DFT results

compound; case; functional; remark; rms EPR linewidth ΔB_rms (whole pattern, In, Ga and H hyperfine structure) [mT]; standard deviation of the full EPR spectrum due to In, Ga and H hyperfine splittings excluding the largest-contributing nucleus [mT]; spin participation ratio (as a fraction of a cell of about 170 atoms)
amorphous InGaZnO4 of low density (4.75 g/cm³); "O vacancy (charge +1; the missing O was bonded to 1 In and 2 Ga; nearest metals Ga at 1.9 Å, In at 2.2 Å, Ga at 2.6 Å, Zn at 3.2 Å and Zn at 3.3 Å)"; HSE06 on r²SCAN geometries; "not checked against measurements; a learned potential made the glass; this form is never the stable one in HSE06"; 116.7; 51.1; 0.049